{"formula": "bare Ru(0001)", "case": "reaction [C6H4FN]H* + Ru(EtCp)2 → [C6H4FN]Ru(EtCp)* + EtCpH (Ru(EtCp)2 = bis(ethylcyclopentadienyl)ruthenium) at a full inhibitor layer of FC6H4NH2 (bound by FC6H4NH2 → C6H5NF* + ½ H2; 2.5 per nm²), less one molecule per cell,, 1.57 nm² cell, gas at 10 Pa", "xc": "transition-state theory on optB88-vdW//r2SCAN+rVV10", "remark": "not checked against measurements; with estimated vibrations", "log10 of the forward rate constant from the adsorbed state (s⁻¹) at 250 °C": -9.7}
{"formula": "amorphous HfO2 surface bearing 6.7 OH groups per nm²", "case": "reaction GaCl3 → GaCl2* + Cl* at a full inhibitor layer of (dimethylamino)trimethylsilane (bound by SiMe3(NMe2) + H* → SiC3H9* + C2H7N; 2.5 per nm²), 1.19 nm² supercell, gas pressure 10 Pa", "xc": "transition-state theory on optB88-vdW//r2SCAN+rVV10", "remark": "not checked against measurements; one patch of a glass that a learned potential made; with estimated vibrations", "log10 of the forward rate constant from the adsorbed state (s⁻¹) at 250 °C": -0.1}
{"formula": "amorphous SiO2 surface bearing 4.1 OH groups per nm²", "case": "reaction O-H* + CoCp(CO)2 → O-Co(CO)2* + CpH (CoCp(CO)2 = dicarbonyl(cyclopentadienyl)cobalt) at a full inhibitor layer of bis(dimethylamino)dimethylsilane (bound by SiMe2(NMe2)2 + H* → SiC4H12N* + C2H7N; 2.1 per nm²), less one molecule per cell,, 1.45 nm² supercell, gas pressure 10 Pa", "xc": "transition-state theory on ωB97M-V//r2SCAN+rVV10", "remark": "not checked against measurements; one patch of a glass that a learned potential made; the reference layer relaxed to a lower form; the slab has a lower form; with estimated vibrations", "log10 of the forward rate constant from the adsorbed state (s⁻¹) at 250 °C": -9.0}
{"formula": "clean copper (111) surface", "case": "reaction HfCl4 → HfCl3* + Cl* at a full inhibitor layer of CF3C2H4SH (bound by CF3C2H4SH → C3H4SF3* + ½ H2; 6.1 per nm²), 1.48 nm² supercell, gas pressure 10 Pa", "xc": "transition-state theory on rev-vdW-DF2//r2SCAN+rVV10", "remark": "not checked against measurements; a higher saddle may lie on the way; a surface atom is drawn up, over an unknown barrier; an unconfirmed saddle; with estimated vibrations", "log10 of the forward rate constant from the adsorbed state (s⁻¹) at 250 °C": -18.5}
{"formula": "bare W(110)", "case": "reaction [C4H9S]* + HfCpCl3 → Cl* + [C4H9S]Hf(C5H5)Cl2 (HfCpCl3 = trichloro(cyclopentadienyl)hafnium) at a full inhibitor layer of butanethiol (bound by BuSH → C4H9S* + ½ H2; 6.1 per nm²), less one molecule per cell,, 1.48 nm² cell, gas at 10 Pa", "xc": "transition-state theory on rev-vdW-DF2//r2SCAN+rVV10", "remark": "not checked against measurements; from a constrained structure, not a true saddle; the reference layer relaxed to a lower form; with estimated vibrations", "log10 of the forward rate constant from the adsorbed state (s⁻¹) at 250 °C": -5.8}
{"formula": "amorphous MoO3 with 4.1 OH per nm² (a model of molybdenum's native oxide)", "case": "reaction [C4H12NSi]* + Ru(tmm)(CO)3 → [C4H12NSi]Ru(tmm)(CO)2* + CO (Ru(tmm)(CO)3 = tricarbonyl(trimethylenemethane)ruthenium) at a full inhibitor layer of bis(dimethylamino)dimethylsilane (bound by SiMe2(NMe2)2 + H* → SiC4H12N* + C2H7N; 2.0 per nm²), less one molecule per cell,, 1.46 nm² cell, gas at 10 Pa", "xc": "transition-state theory on HSE06-D3(BJ)//r2SCAN+rVV10", "remark": "not checked against measurements; from a constrained structure, not a true saddle; its electronic state is in doubt; one patch of a glass that a learned potential made; with estimated vibrations", "log10 of the forward rate constant from the adsorbed state (s⁻¹) at 250 °C": -4.1}
{"formula": "amorphous TiO2 surface bearing 4.1 OH groups per nm²", "case": "reaction O-[C5H13O2Si]* + HfCl4 → O-HfCl3* + [C5H13O2Si]Cl* at a full inhibitor layer of trimethoxy(propyl)silane (bound by Si(nPr)(OMe)3 + H* → SiC5H13O2* + CH4O; 2.0 per nm²), 1.46 nm² supercell, gas pressure 10 Pa", "xc": "transition-state theory on optB88-vdW//r2SCAN+rVV10", "remark": "not checked against measurements; from a constrained structure, not a true saddle; one patch of a glass that a learned potential made; the top may be a constrained point on the way into the layer; with estimated vibrations", "log10 of the forward rate constant from the adsorbed state (s⁻¹) at 250 °C": 4.5}
{"formula": "clean (100)-oriented TiN surface", "case": "reaction [C6H5O]* + MoCl5 → Cl* + [C6H5O]MoCl4 at a full inhibitor layer of phenol (bound by phenol → C6H5O* + ½ H2; 5.6 per nm²), 1.78 nm² supercell, gas pressure 10 Pa", "xc": "transition-state theory on rev-vdW-DF2//r2SCAN+rVV10", "remark": "not checked against measurements; from a constrained structure, not a true saddle; its electronic state is in doubt; the adsorbed precursor is ionized, so this holds only at about one per cell; with estimated vibrations", "log10 of the forward rate constant from the adsorbed state (s⁻¹) at 400 °C": -36.7}
{"formula": "wurtzite CoO(0001) with 5.7 bridging OH per nm² (a model of native cobalt oxide)", "case": "reaction O-H* + MoO2Cl2 → O-MoO2Cl* + HCl at a full inhibitor layer of aniline (bound by aniline + OH* → C6H6N* + H2O; 3.6 per nm²), less one molecule per cell,, 1.40 nm² supercell, gas pressure 10 Pa", "xc": "transition-state theory on HSE06-D3(BJ)//r2SCAN+rVV10", "remark": "not checked against measurements; the reference layer relaxed to a lower form; with estimated vibrations", "log10 of the forward rate constant from the adsorbed state (s⁻¹) at 400 °C": 2.9}
{"formula": "hexagonal La2O3(0001) surface with a hydroxyl density of 10.0 OH/nm²", "case": "reaction [C6H6N]* + Ru(EtCp)2 → EtCp* + [C6H6N]Ru(EtCp) (Ru(EtCp)2 = bis(ethylcyclopentadienyl)ruthenium) at a full inhibitor layer of aniline (bound by aniline + OH* → C6H6N* + H2O; 3.3 per nm²), less one molecule per cell,, 1.20 nm² supercell, gas pressure 10 Pa", "xc": "transition-state theory on ωB97M-V//r2SCAN+rVV10", "remark": "not checked against measurements; from a constrained structure, not a true saddle; the constraint may raise the top; the slab has a lower form; the surface has many forms, and lower ones may exist; the true top may be higher; with estimated vibrations", "log10 of the forward rate constant from the adsorbed state (s⁻¹) at 250 °C": -29.4}
{"formula": "amorphous Al2O3 surface bearing 7.2 OH groups per nm²", "case": "reaction Si2H6 → SiH2(SiH3)* + H* (with one of the surface's OH pulled off it and onto the Si, so that the unit has no bond to the surface), 1.11 nm² supercell, gas pressure 10 Pa", "xc": "transition-state theory on HSE06-D3(BJ)//r2SCAN+rVV10", "remark": "r2SCAN+rVV10 missed its lab check on sticking probabilities; a lower path may exist; includes a surface proton's move; one patch of a glass that a learned potential made; the saddle may be that of another motion; the slab has a lower form; with estimated vibrations", "log10 of the forward rate constant from the adsorbed state (s⁻¹) at 250 °C": -1.3}
{"formula": "bare Mo(110)", "case": "reaction MoO2Cl2 → MoOCl2* + O* at a full inhibitor layer of CF3C2H4SH (bound by CF3C2H4SH → C3H4SF3* + ½ H2; 5.9 per nm²), less one molecule per cell,, 1.54 nm² cell, gas at 10 Pa", "xc": "transition-state theory on rev-vdW-DF2//r2SCAN+rVV10", "remark": "not checked against measurements; from a constrained structure, not a true saddle; the inhibitors move aside, over an unknown barrier; the reference layer relaxed to a lower form; the top may be a constrained point on the way into the layer; with estimated vibrations", "log10 of the forward rate constant from the adsorbed state (s⁻¹) at 400 °C": 4.1}